DFT results

We ran r2SCAN meta-GGA on orthorhombic Ir₂TiLi in No. 63 and found that its theoretical density is 13.58 g/cc, its E_hull (compound itself excluded from the hull) is 43 meV atom⁻¹, its cohesive energy E_c is 5.80 eV per atom and its density of states at the Fermi level is 0.37 per eV per atom. When trigonal BiTlHg in No. 156 is calculated with DFT (PBEsol), the theoretical density is 12.27 g/cc and the density of states at the Fermi level is 0.43 per eV per atom. When monoclinic Mo₂V₂O₁₁ in No. 12 is calculated with r2SCAN+rVV10, the theoretical density is 3.93 g/cc, the E_hull (compound itself excluded from the hull) is 32 meV atom⁻¹ and the cohesive energy E_c is 5.80 eV per atom. We ran r2SCAN+rVV10 on trirutile magnesium antimonate and found that its theoretical density is 6.03 g/cc, its E_hull (compound itself excluded from the hull) is -138 meV atom⁻¹ and its cohesive energy E_c is 4.75 eV per atom. Experimentally, it has a density of 5.7 g/cm³ (bystromite, natural mineral). We ran r2SCAN meta-GGA on TaNCl in P21/m and found that its theoretical density is 7.00 g/cc, its E_hull (compound itself excluded from the hull) is 42 meV atom⁻¹, its cohesive energy E_c is 6.07 eV per atom and its density of states at the Fermi level is 0.11 per eV per atom. We ran r2SCAN meta-GGA on BaBi2S4 in Pnma and found that its theoretical density is 5.90 g/cc and its cohesive energy E_c is 3.69 eV per atom. When monoclinic In₃Sr₄Ge₄ in No. 12 is calculated with r2SCAN meta-GGA, the theoretical density is 5.45 g/cc, the E_hull (compound itself excluded from the hull) is 20 meV atom⁻¹, the cohesive energy E_c is 3.32 eV per atom and the density of states at the Fermi level is 0.26 per eV per atom. We ran DFT (PBE) on hexagonal In₃Li in No. 194 and found that its theoretical density is 6.03 g/cc, its E_hull (compound itself excluded from the hull) is 8 meV atom⁻¹, its cohesive energy E_c is 2.28 eV per atom and its density of states at the Fermi level is 0.43 per eV per atom. When La2Pd2I in C2/m is calculated with r2SCAN meta-GGA, the theoretical density is 6.94 g/cc, the E_hull (compound itself excluded from the hull) is 63 meV atom⁻¹, the cohesive energy E_c is 4.51 eV per atom and the density of states at the Fermi level is 0.58 per eV per atom. When orthorhombic Cd₄PdPr in No. 63 is calculated with r2SCAN meta-GGA, the theoretical density is 8.40 g/cc and the density of states at the Fermi level is 0.619 per eV per atom. When trigonal CsSb₃Te₂ in No. 164 is calculated with r2SCAN+rVV10, the theoretical density is 5.89 g/cc, the E_hull (compound itself excluded from the hull) is 96 meV atom⁻¹ and the cohesive energy E_c is 2.69 eV per atom. When trigonal LaLi₂Te₂ in No. 164 is calculated with r2SCAN meta-GGA, the theoretical density is 4.94 g/cc, the E_hull (compound itself excluded from the hull) is 61 meV atom⁻¹, the cohesive energy E_c is 3.72 eV per atom and the density of states at the Fermi level is 0.43 per eV per atom. We ran r2SCAN+rVV10 on β-gallium monosulfide in No. 194 and found that its theoretical density is 3.91 g/cc, its E_hull (compound itself excluded from the hull) is -92 meV atom⁻¹ and its cohesive energy E_c is 3.83 eV per atom. In experiments on it, the density is 3.86 g/cm³ (298 K). When hexagonal AuScGe in No. 186 is calculated with r2SCAN meta-GGA, the theoretical density is 9.34 g/cc, the E_hull (compound itself excluded from the hull) is -53 meV atom⁻¹, the cohesive energy E_c is 4.55 eV per atom and the density of states at the Fermi level is 0.14 per eV per atom. We ran DFT (PBEsol) on orthorhombic NiMgB in No. 62 and found that its theoretical density is 4.53 g/cc and its density of states at the Fermi level is 0.34 per eV per atom. We ran r2SCAN meta-GGA on monoclinic trilithium hexafluorogallate in No. 12 and found that its theoretical density is 3.43 g/cc and its cohesive energy E_c is 4.34 eV per atom.